First-principles data

When gaseous MoO2Cl2(py)⁻ (doublet, anion of: dichlorodioxo(pyridine)molybdenum) is calculated with ωB97X-D3(BJ), the zero-point vibrational energy is 2.721 eV.
We ran r²SCAN ΔSCF on carbon at the boron position (C$_\text{B}$) in boron nitride (BN) (F$\bar{4}$3m) (charge -1, atom: N with 1 C at 1.48 Å and 3 B at 1.54 Å, 1.5 Å from the defect) (remark: such values missed their lab check) and found that its N 1s core-electron binding energy shift (ΔCEBE) relative to the pristine lattice is -0.20 eV, its N 1s initial-state CLS vs. defect-free bulk is 0.00 eV and its final-state contribution to the N 1s core-level shift relative to the perfect crystal is -0.20 eV.